r2SCAN run on In1 La1 Pt1(11-20) slab (space group P-62m) finished: E_surf = 1.1 J/m²
r2SCAN run on Cr3Co2SiC (space group Fd-3m), (111) surface finished: E_surf = 2.4 J/m²
r2SCAN run on Ga1 O10 V4(001) slab (space group C2/m) finished: E_surf = 0.2 J/m²
r2SCAN run on Mn2 O5 P1(001) slab (space group C2/c) finished: E_surf = 0.8 J/m²
r2SCAN run on Ba1 Lu2 Se4(001) slab (space group Pnma) finished: E_surf = 0.7 J/m²
r2SCAN run on Ti3MoMn6Al2 (space group P3m1), (10-11) surface finished: E_surf = 2.2 J/m²
r²SCAN+rVV10 run on Ga1 Mn1 Ru1 Ti1(311) slab (space group F-43m) finished: E_surf = 2.3 J/m²
r2SCAN run on Ba1 C1 O3(001) slab (space group Cmcm) finished: E_surf = 0.2 J/m²
r2SCAN run on Co2 Lu1 Zn4(211) slab (space group I4/mmm) finished: E_surf = 1.7 J/m²
r2SCAN run on Ag12 Au17(110) slab (space group I-43m) (remark: perhaps lowered by a distortion) finished: E_surf = 0.9 J/m²
r2SCAN run on Fe2 S8 Si1 Zn3(100) slab (space group P-4) (remark: may be polar) finished: E_surf = 0.8 J/m²
r2SCAN run on Co1 Ga1 Ni6(0001) slab (space group R-3m) finished: E_surf = 1.8 J/m²
r2SCAN run on ordered Mg0.5Zn0.5Se(11-20) slab (space group P3m1) finished: E_surf = 0.4 J/m²
r2SCAN run on Al4 Co1 Fe3(104) slab (space group P4/mmm) finished: E_surf = 2.1 J/m²
r²SCAN+rVV10 run on PH4Br (space group P4/nmm), (102) surface finished: E_surf = 0.4 J/m²
r2SCAN run on Co2 Fe3 Y1(30-31) slab (space group P6/mmm) finished: E_surf = 2.1 J/m²
r²SCAN+rVV10 run on Au1 Cs1 K1 Pb3 Rb1 Sn1(100) slab (space group Pmn2_1) finished: E_surf = 0.3 J/m²
r2SCAN run on hcp Co(10-10) slab (space group P6_3/mmc) finished: E_surf = 2.4 J/m² [experimental value: Co (β (HCP), P63/mmc): mean surface energy = 2.1 J/m²]
r2SCAN run on L10 MnAl(100) slab finished: E_surf = 1.9 J/m²
r2SCAN run on F6 K1 P1(11-20) slab (space group R-3) finished: E_surf = 0.1 J/m²
r2SCAN run on NaFeCr4S8 (space group F-43m), (100) surface (remark: may be polar) finished: E_surf = 0.6 J/m²
r2SCAN run on La2 Pd17(11-20) slab (space group R-3m) finished: E_surf = 1.4 J/m²
r²SCAN+rVV10 run on CsCl-type SrTe(100) slab (remark: perhaps lowered by a distortion) finished: E_surf = 0.6 J/m²
r2SCAN run on Al1 Mn1 Ta1(010) slab (space group Imma) finished: E_surf = 2.5 J/m²
r2SCAN run on Cd1 F4 Na4 O1(112) slab (space group P4/mmm) finished: E_surf = 0.6 J/m²
r2SCAN run on ordered HfNbMn3Ga0.5Al0.5(20-21) slab (space group P3m1) finished: E_surf = 2.2 J/m²
r2SCAN run on C1 Mn2 V1(210) slab (space group Pnma) finished: E_surf = 2.8 J/m²
r2SCAN run on Hf1 Mn8 Ti2 Zn1(11-2) slab (space group Cm) finished: E_surf = 2.1 J/m²
r²SCAN+rVV10 run on Cu2 Ge1 S6 Sb2(010) slab (space group Cm) (remark: perhaps lowered by a distortion) finished: E_surf = 0.8 J/m²
r2SCAN run on La2MoO6 (space group Ccce), (111) surface finished: E_surf = 0.7 J/m²
r2SCAN run on Fe4 Mn3 Pd1(311) slab (space group Fmmm) finished: E_surf = 1.9 J/m²
r²SCAN+rVV10 run on Nb2VTe4 (space group P21/m), (100) surface finished: E_surf = 0.7 J/m²